Computed values

PBEsol gives SnCd3Zn3Se7 [R3m, #160] a mass per unit volume of 5.419 g/cm^3, a mean distance to the closest neighbouring atom of 2.529 Å, a lattice parameter a of 4.133 Å, a c of 74.87 Å and an average nearest-neighbor distance at the 4-coordinate Sn site of 2.869 Å. PBE gives GeSi2N4 [Imma, #74] (-0.8% equibiaxial strain in (001)) a lattice parameter a of 5.577 Å, a cell length b of 5.597 Å, a c of 8.013 Å, a mass per unit volume of 4.908 g/cm^3, a mean distance to the closest neighbouring atom of 1.832 Å and a minimum distance from N to its nearest neighbors of 1.781 Å.